Calculated properties

GGA-PBEsol gives GaNbO4 (space group F-43m) (+1.5% uniaxial strain along [110]) a static permittivity of 4.3.
GGA-PBEsol gives Cd2PbS2Te (space group Imm2) (remark: doubtful: it relaxed to a cell whose proportions differ from the given one's by over 8%) a static permittivity of 17.1.
GGA-PBEsol predicts that Cs2MgI4 (space group I4/mmm) has a static permittivity of 8.9.
GGA-PBEsol predicts that RbCsHgTe (space group F-43m) has a static permittivity of 14.5.
GGA-PBEsol gives chalcopyrite AgAlTe2 (under uniaxial strain of -1.6% in the [110] direction) (remark: doubtful) a static permittivity of 10.9.
PBEsol+D3(BJ) predicts that Ca4Bi2O (space group I4/mmm) (remark: doubtful) has a static permittivity of 26.2.
r²SCAN gives BaBi2ZrO6 (space group R-3) a static permittivity of 56.8.
r2SCAN+D3(BJ) predicts that HfSn2O6 (space group P-31m) (under uniaxial strain of +2.4% in the [0001] direction) has a static permittivity of 16.1.
GGA-PBEsol predicts that Cs3AgF4 (space group Immm) has a static permittivity of 8.6.
GGA-PBEsol predicts that LaTiTaO6 (space group P-31c) (under biaxial strain of -0.5% in the (0001) plane) has a static permittivity of 32.9. Experiment gives unstrained LaTiTaO6 (phase not stated) a static permittivity of 24.4 (ceramic, microwave frequency).
GGA-PBEsol gives Mg2CuGaSe4 (space group I-42m) (ε = +2.4% along [110], all other strain components zero) (remark: doubtful) a static permittivity of 10.0.
r²SCAN predicts that Cs3RbSe2 (space group P-4m2) has a static permittivity of 6.3.
r²SCAN gives Ca2ThTe3S (space group Amm2) a static permittivity of 12.0.
GGA-PBEsol predicts that CsNa2BiBr6 (space group R3) (under biaxial strain of -2.4% in the (0001) plane) has a static permittivity of 8.3.
r²SCAN predicts that Zn2SnS4 (space group I-4) has a static permittivity of 9.0.
GGA-PBEsol predicts that InAl4N5 (space group Imm2) has a static permittivity of 9.3.
GGA-PBEsol gives ScZnInO4 (space group Imma) a static permittivity of 14.2.
AM05 gives B1 AlN (under biaxial strain of -3.6% in the (001) plane, other dimensions fixed) a static permittivity of 15.1. Experiment gives unstrained AlN (wurtzite, P63mc) a static permittivity of 9.14 (average).
GGA-PBEsol gives Ca3PbF8 (space group Pm-3m) a static permittivity of 11.1.
r²SCAN gives Na2CdSnSe3S (space group P1) a static permittivity of 7.8.
r²SCAN predicts that BaNb2O6 (space group C2/m) has a static permittivity of 16.3. Measurements on BaNb2O6 (orthorhombic) find a static permittivity of 30 (ceramic, at microwave frequencies).
GGA-PBEsol gives chalcopyrite ZnSiN2 (under biaxial strain of +2% in the (110) plane) a static permittivity of 10.1.
r²SCAN predicts that SrLaNaSSe2 (space group Cmcm) has a static permittivity of 19.7.
r2SCAN+D3(BJ)-ATM gives BaBiAsB2O7 (space group R3) a static permittivity of 12.5.
GGA-PBEsol gives BaRaCaWO6 (space group F-43m) a static permittivity of 34.9.
GGA-PBEsol gives Hf3ZrO8 (space group P-43m) a static permittivity of 35.1.
GGA-PBEsol predicts that Ba2BiSbO6 (space group R-3) (under biaxial strain of -2% in the (0001) plane) has a static permittivity of 33.9.
SG4 predicts that CuGa3P2S2 (space group P-4m2) (remark: doubtful) has a static permittivity of 12.3.
GGA-PBEsol gives K4SiGeP4 (space group I222) (+2% uniaxial strain along [001]) a static permittivity of 10.8.
GGA-PBEsol predicts that pyrite-type SiO2 (pressure: 1.5 GPa) has a static permittivity of 14.8. Experiment gives SiO2 (amorphous, silica glass) at ambient pressure a static permittivity of 3.8 (298 K).
GGA-PBEsol gives GaVO4 (space group Cmcm) a static permittivity of 10.8.
r²SCAN gives BeZn3Se4 (space group P-4m2) a static permittivity of 9.1.